Calculated properties

PBE0-D3(BJ)/SMD//B3LYP-D4 predicts that the aqueous cleavage of the Ge-O bond of GeH(SiH3)2-OH (a cluster model of SiGe) by H2O2 (keeping its O-O bond) (3 further explicit waters, etchant at 1 mol/L, direct path with no adduct) (remark: this method missed its lab check) has a Gibbs free energy of association of the separated reactants into the reactant complex at 25 °C of 20.7 kJ/mol, a Gibbs free energy of the transition state (Ge–O formation, Ge–O cleavage and 4 H transfers) relative to the separated reactants at 25 °C of 81.5 kJ/mol and a relative free energy of the product complex (PC) at 25 °C, with the sum of the isolated reactants set to zero of 16.4 kJ/mol.
r²SCAN+rVV10 gives a neutral Be atom on In's site in clean InSb(110) (1.80 nm² cell) (remark: this method missed its lab check) an E_seg (layer 6 → top layer), negative if favorable of 0.30 eV, a subsurface segregation energy from layer 6 to layer 2, negative if favored of 0.13 eV, a segregation energy from the sixth atomic layer to the third atomic layer, negative if favourable of 0.00 eV and an E_seg, 6th → 4th layer (negative if favorable) of -0.01 eV.
HISS gives an S vacancy with added NH near the interface of amorphous HfO2 on monolayer MoS2 (1.5 Å into the monolayer MoS2 from interface 1) (remark: one site in one model; the passivant doesn't stay bonded at the defect; includes a wider rearrangement of the stack; the same calculation in HSE06 missed its lab check) a defect level (+2/+1) above the valence band edge of monolayer MoS2 of 0.08 eV and a defect level (+1/0) above the valence band edge of monolayer MoS2 of 0.61 eV.
transition-state theory on r²SCAN+rVV10 predicts that the reaction Si-O + H2S → Si-SH + H-O of one molecule with one Si-O bond in low-k organosilicate glass (SiCOH) with a 1:3 CH3:Si ratio (Si30C10O55H30 supercell) (one typical bond, r = 1.6 Å, θ(Si–O–Si) = 145°, nearest neighbors of attacked Si: 4 O, of leaving O: 2 Si) (remark: not checked against measurements; the glass is a bond-switching model; no tunnelling or back reaction) has a log10 of the frequency factor in s⁻¹ at 25 °C, zero-point term included of 11.4, a log10 of the reaction rate constant k in s⁻¹ at 400 °C, starting from the molecular precursor state beside the bond of -9.7, a decadic logarithm of the rate in s⁻¹, normalised per bond, with the dissolved molecules in equilibrium with 1 bar of gas at 400 °C of -14.3, a log10 of the frequency factor in s⁻¹ at 400 °C, zero-point term included of 11.1, a log10 of the reaction rate constant k in s⁻¹ at 900 °C, starting from the molecular precursor state beside the bond of -0.9 and a decadic logarithm of the rate in s⁻¹, normalised per bond, with the dissolved molecules in equilibrium with 1 bar of gas at 900 °C of -6.2.
r²SCAN+rVV10 predicts that α-quartz SiO2(10-10) with 7.6 vicinal silanols per nm², after adsorbing 3.1 HCl per nm² (surface area of 1.31 nm² per cell) (remark: from a provisional projection) has a mean Cl-H ICOHP for added Cl bonded to 1 H of -7.35 eV and a ⟨ICOBI⟩(Cl–H), added Cl, CN_H = 1 of 0.78.
HISS gives a Si dangling bond (backed by two Si and one O) with added SH near the interface of HfO2/SiO2 on Si(001) (0.5 Å inside the Si from interface 4, where its bottom (001) surface meets SiO2) (remark: one site in one model; the site was built around H, so may be tight; a lower structure may be missing; its depth differs with its charge; not checked against measurements) a binding energy of SH at the defect relative to a free SH radical (positive if bound), same charge 0 before and after of 3.49 eV, a binding energy (positive if bound) relative to a free SH radical, Fermi level at the VBM of Si of 3.13 eV, an E_b (>0 bound, free SH radical reference) at midgap E_F of Si of 3.49 eV and an energy to remove the bound SH as a free radical, with E_F at the CBM of Si of 3.49 eV.
rev-vdW-DF2 on r²SCAN+rVV10 geometries gives the reaction Ga-O + H2 → Ga-H + H-O of one molecule with one Ga-O bond in Ga2O3 (amorphous) (one representative bond, d(Ga–O) = 1.92 Å, forming ∠Ga–O–Ga = 113° and 115°, attacked Ga bound to 5 O, leaving O to 3 Ga) (remark: not checked against measurements; a learned potential made the glass; the search is unsure in glasses with a metal) a pre-reactive complex energy relative to the separated reactants (free molecule and empty glass) of 0.72 eV.
PBE0-D3(BJ) on r²SCAN+rVV10 geometries gives the reaction Zr-O + HBr → Zr-Br + H-O of one molecule with one Zr-O bond in ZrO2 (amorphous) (one scissile bond of 1.96 Å selected for a low-lying transition state, with 6 O around the target Zr and 2 Zr around the leaving O, whose other bond is at 146° to it) (remark: a learned potential made the glass) a calculated E_g (Γ point, unreacted cell without the molecule) of 6.01 eV, a calculated E_g (supercell, Γ, pre-reaction complex) of 5.75 eV, a calculated transition-state band gap at Γ of 5.67 eV and a calculated HOMO–LUMO gap of the product cell at Γ of 5.43 eV.
DD-PBE0 on HSE06 geometries predicts that F on O's site next to F on O's site in alpha-Al2O3 in R-3c (charge -1, spin 1/2, about C1 symmetry, nucleus: Al with 1 F at 1.89 Å and 2 O at 1.89 to 1.93 Å, with the most spin) (remark: this charge is never the stable one) has an aluminum-27 nuclear quadrupole coupling eQV_zz/h of 13.7 MHz and a net unpaired spin inside the atomic Voronoi polyhedron of 0.241 electrons.
RPBE on r²SCAN+rVV10 geometries predicts that a shorted PbZr0.5Ti0.5O3-based FeCAP (P4mm phase, (001) orientation) with Pd(001) electrodes (16 cation planes thick, ending in (Zr,Ti)O2 below and PbO above, ordered alloy, fcc Pd strained to fit the film, single domain, polarized away from the top interface) (remark: not checked against measurements; an interface reacted) has an out-of-plane electric field E_z inside the film (negative if antiparallel to P) of -3.8 MV/cm.
r2SCAN gives O diffusion along the coincident-site Mo(110)/TaN(0001) heterointerface (N-terminated, WC-type TaN) (coincidence-site match of 15:14 surface cells, θ = 0.4°, TaN strain 1.4%, -0.7%) (remark: this method missed its lab check; an idealized interface; metastable, as the host can rebuild around the defect) an interstitial O energy relative to the most stable O site there of 0.00 eV.
r²SCAN+rVV10 on rescaled r²SCAN geometries gives the V_W–S complex in tungsten disilicide in #139 (S neighboring 5 Si, incl. W vacancy formation, μ_S from H2S with H2 as product, μ_W from pure W) (remark: not checked against measurements; vacancy energies converge slowly with the cell's size in this crystal) an energy of solution ΔE_sol (ZPE not included) of 5.36 eV and a ZPE-corrected solution energy (ZPE from r2SCAN) of 5.27 eV.
LAK on r²SCAN geometries predicts that an O atom (neighbours Ga at 1.83 Å (which has 4 O), Ga at 1.87 Å (3 O), Ga at 1.95 Å (5 O); 3.24 Å from the defect) at an O vacancy holding one H (charge 0; as H on metal; the missing O was bonded to 3 Ga; nearest metals Ga at 1.9 Å, Ga at 1.9 Å, Ga at 2.5 Å, Ga at 3.3 Å and Ga at 3.5 Å) in amorphous ternary oxide containing indium and gallium in a mole ratio of 1 to 5 (remark: a learned potential made the glass; this form is never the stable one in HSE06) has a s-like net spin within the atom's PAW radius of 0.006 electrons and an on-site p spin magnetisation within the PAW radius of 0.046 electrons.
r²SCAN+rVV10 predicts that the band of the rock of CH3 bonded to N (mixed with the antisymmetric N-C stretch of CH3 bonded to N; the 4th highest in wavenumber of 4 such; one mode per cell) at the reacting site after the step N-H* + SiMe3(NMe2) → N-SiMe2(NMe2)* + CH4 on (0001) face of beta-Si3N4 carrying 6.0 NH2 sites and 6.0 NH sites per nm² (in-plane cell area of 1.5 nm²) (remark: such values missed their lab check in r2SCAN+rVV10; the product may have lower forms) has a harm. freq. of 1078 cm⁻¹ and a harmonic freq. (deuterated, H → D) of 834 cm⁻¹.
ωB97M-V without VV10//ωB97X-D3(BJ) gives gaseous Si(OMe)3(dmae) (name: (2-dimethylaminoethoxy)trimethoxysilane) (remark: not checked against measurements) an isotropic static electronic polarizability of 19.9 Å3.
RPBE//r²SCAN+rVV10 predicts that the reaction O-H* + Ga(NMe2)3 → O-Ga(NMe2)2* + HNMe2 (first ligand exchange) on hydroxylated (0001) surface of wurtzite-type ZnO, bearing 5.6 bridging OH groups per square nanometre (A = 1.08 nm² per surface cell) (remark: not checked against measurements; a more strongly bound state lies off this path; the polar slab has an unscreened field) has an adsorption energy before reaction, E(adsorbed) − E(separated) of -0.41 eV.